The (100) facet of SnPb4Te5 (Immm) (slab thickness = 9.1 Å) was studied in r2SCAN, where its average distance from each atom to its closest neighbor equals 3.040 Å, its height difference between the highest and lowest nuclei in the film equals 7.135 Å and its closest atom–atom distance equals 2.980 Å.

The (101) facet of Ni2SrGe2 (I4/mmm) (slab thickness = 3.8 Å) was studied in r2SCAN, where its average distance from each atom to its closest neighbor equals 2.392 Å, its height difference between the highest and lowest nuclei in the film equals 3.103 Å and its closest atom–atom distance equals 2.256 Å.